Crystal & Case & Method & Remark & out-of-plane IR intensity per cell [km/mol] \\
\hline
low-cristobalite SiO$_{2}$(101) (single-silanol coverage: 4.9 nm⁻²) & band of the antisymmetric N-C stretch of CH3 bonded to N (mixed with the rock of CH3 bonded to N; 2 modes per cell) at the reacting site after the step O-SiMe3* + Sn(NMe2)4 → O-Sn(NMe2)3* + SiMe3(NMe2) (earlier: SiMe3(NMe2) binds at O-H and loses NMe2 as HNMe2), 1.6 nm² cell & rev-vdW-DF2 & not checked against measurements; the product may have lower forms & 79 \\